Computed values

[r²SCAN+rVV10] amorphous HfO2 with 6.7 OH per nm², after replacing 6.7 OH per nm² by Br, 1.20 nm² cell (remark: a rebuilt layer, which a real surface needn't reach; from a provisional projection; one patch of a glass that a learned potential made): mean Br-Hf ICOHP (added Br bonded to 2 Hf) = -2.94 eV, mean Br-Hf bond order ICOBI (added Br bonded to 2 Hf) = 0.51
[DFT-LDA] vacancy-compensated Ba-doped Pca2₁ HfO2, Ba on 6.25% of cation sites and vacancies on 3.12% of O sites, unstressed, disorder represented by a single Hf30Ba2O62 quasirandom cell (remark: not checked against measurements): lattice constant a = 5.226 Å, lattice constant b = 4.973 Å, lattice constant c = 5.054 Å
[DFT (r2SCAN)] Σ25 (430)[001] symmetric tilt grain boundary in diamond-cubic Si (remark: not checked against measurements; may depend on the cell's size): work of separation = 2.69 J/m²
[harmonic transition-state theory on optB88-vdW//rev-vdW-DF2] the reaction Ir(CH2CHCH2)(CO)* → Ir(CO)* + CH2CHCH2* on Ir(111) (remark: the same calculation in rev-vdW-DF2 missed its lab check on barriers): log10 of the forward rate constant in s⁻¹ (200 °C) = 6.1, log10 of the forward rate constant in s⁻¹ (300 °C) = 7.2, log10 of the forward rate constant in s⁻¹ (400 °C) = 7.9, log10 of the backward rate constant in s⁻¹ (300 °C, per site at unit coverages) = 9.0
[RPBE//r²SCAN+rVV10] Ta(110) with 4.9×10¹⁴ cm⁻² Cl adsorbed on the terrace, etch step *TaCl4 + *Cl → TaCl5(g) (the Ta is an adatom, and takes Cl from the terrace), 1.23 nm^2 surface supercell (remark: not checked against measurements; its electronic state is in doubt): reaction energy (to the adsorbed product in its lowest form found) = 0.90 eV, desorption energy of the gaseous product (from its lowest adsorbed form found) = 1.36 eV
[hybrid DFT (HSE06)] alpha-quartz SiO2, phosphorus dopant on an oxygen site (PO), charge 0, spin 1/2, about C1 symmetry, nucleus: P with 2 Si at 2.16 to 2.17 Å, part of the defect and with the most spin (remark: the isotropic part lacks core polarization): principal ³¹P hyperfine value (smallest in size) = -142 MHz, principal ³¹P hyperfine value (middle in size) = -151 MHz, principal ³¹P hyperfine value (largest in size) = 698 MHz
[rev-vdW-DF2//r²SCAN+rVV10] amorphous Al2O3 with 7.2 OH per nm², reaction OH* + benzotriazole → C6H4N3* + H2O, 1.11 nm² cell (remark: not checked against measurements; one patch of a glass that a learned potential made; other bonds change too; the slab has a lower form): reaction energy (from the separated reactants to the adsorbed products) = -0.81 eV, reaction energy (from the separated reactants to the separated products) = -0.01 eV, desorption energy of the gaseous product = 0.79 eV
[ωB97M-V/SMD//B3LYP-D4] hydrolysis of the Si-O bond in Si(OH)3-OB(OH)2 (a borosilicate glass cluster model) by water in aqueous solution, associative reaction in pure water with 3 more waters included explicitly (remark: this method missed its lab check; the change with temperature is unreliable): Gibbs energy barrier at 80 °C (largest rise from the reactants or any minimum reached first) = 89.3 kJ/mol, log10 of the Eyring rate per bond in s⁻¹ (80 °C, in pure water) = -0.3, Gibbs energy barrier at 160 °C (largest rise from the reactants or any minimum reached first) = 106.2 kJ/mol, log10 of the Eyring rate per bond in s⁻¹ (160 °C, in pure water) = 0.1
[r²SCAN ΔSCF on r²SCAN+rVV10 geometries] clean RuAl(110), O atom (bonded to S, and to Al of the surface) of intact adsorbed SO2, adsorption density 1.00 nm⁻² (remark: its lab check passed, but had no case like this): core-level O 1s binding energy (from the Fermi level, calibrated to one measured line) = 530.18 eV
[r²SCAN ΔSCF on r²SCAN+rVV10 geometries] (0001) face of beta-Si3N4 bearing 6.0 NH2 and 6.0 NH species per square nanometre, W atom (in Cl4W; bonded to 4 Cl, and to N of the surface) of the adsorbed product of the step N-H* + WCl5 → N-WCl4* + HCl, adsorption density 0.67 nm⁻² (remark: its lab check passed, but had no case like this; its calibration, in a metal, may not carry over; the product may have lower forms; about the mean of a spin-split line; less sure for a transition metal in a compound): core-level W 4f7/2 binding energy (from the vacuum level of the adsorbate-free surface, calibrated to one measured line) = 37.36 eV
[HSE06 ΔSCF on r²SCAN geometries] underdense amorphous InGaZnO4 of density 4.75 g/cm³, O atom (neighbours Zn at 1.90 Å (which has 4 O), Zn at 1.91 Å (3 O), In at 2.03 Å (6 O); 2.78 Å from the defect) at interstitial H (charge -1; as H on metal; nearest metals Zn at 1.7 Å, In at 1.9 Å, In at 3.4 Å, Zn at 3.5 Å and Ga at 3.5 Å) (remark: not checked against measurements; a learned potential made the glass; usually not the lowest form at this charge; includes a lasting rearrangement of the glass; without the cell's charged background, about 0.2 eV higher per unit of positive charge): core-level O 1s binding-energy shift (relative to its element's mean in the defect-free film) = -1.35 eV
[r²SCAN-D4//ωB97X-D3(BJ)] the gas-phase dissociative ionization e⁻ + PtMe2(cod) → PtMe2 + cod⁺ + 2 e⁻, cod: 1,5-cyclooctadiene (remark: not checked against measurements): thermochemical threshold energy at 0 K = 10.88 eV
[RPBE//r²SCAN+rVV10] Ru(0001) with 1.0×10¹⁴ cm⁻² O adsorbed on the terrace, etch step *RuO2 + *O → RuO3(g) (the Ru is an adatom, and takes O from the terrace), 1.01 nm^2 surface supercell (remark: not checked against measurements; a higher saddle may lie on the way; its electronic state is in doubt): activation barrier = 1.07 eV, reverse barrier (from the adsorbed products) = 0.03 eV, overall barrier (largest rise from any state to a later one, desorption included) = 3.76 eV
[ωB97M-V//ωB97X-D3(BJ)] the gas-phase dissociation AlH3(NMe3)⁺ → AlH3⁺ + NMe3 (remark: not checked against measurements): dissociation energy at 0 K = 3.10 eV
[transition-state theory on ωB97M-V//r²SCAN+rVV10] monoclinic ZrO2(-111), hydroxylated (4.5 bridging OH per nm²), reaction C6H6N* + H2O → aniline + OH* at a full inhibitor layer of aniline (bound by aniline + OH* → C6H6N* + H2O; 2.3 per nm²), 1.33 nm² periodic slab, gas held at 10 Pa (remark: r2SCAN+rVV10 missed its lab check on layers' densities and losses): log10 of the net rate per site in s⁻¹, ignoring competing reactions (150 °C) = -0.5, log10 of the net rate per site in s⁻¹, ignoring competing reactions (250 °C) = 3.1, log10 of the net rate per site in s⁻¹, ignoring competing reactions (350 °C) = 4.2, log10 of the net rate per site in s⁻¹, ignoring competing reactions (450 °C) = 4.2
[r²SCAN+rVV10] non-polar orthorhombic (Pbcn) HfO2 with N on 3.12% of the anion sites and compensating vacancies on 1.56% of the O sites, fully relaxed Hf32O61N2 supercell (remark: not checked against measurements): energy relative to the polar Pca21 phase = 94.7 meV per formula unit